Calculated properties

Formula  Space group  System  Functional  Remark  Result
MgCd2ZnS4  R3m  (11-20) surface plane, 4.0 Å slab  PBEsol  -  E_surf 0.4 J m⁻²
ZrCoGe  Pnma  (100) surface plane, 13.0 Å slab  HSEsol  doubtful: it includes the strain energy of another functional's geometry  E_surf 2.4 J m⁻²
Ti12Cu3Ni  I4/mmm  -  r²SCAN  -  mean density of states in a window of roughly ±0.4 eV centred on E_F 1.022 states/eV per atom; ΔH_mix relative to Ti3Cu (P4/mmm) and Ti3Ni (P4/mmm) 5.428 meV/atom
Ta4Cr3  Cmmm  Nb substituting for Ta (15-fold site), 1 in 16  OFR2  doubtful: it includes the strain energy of another functional's geometry  energy of substitution 0.1 eV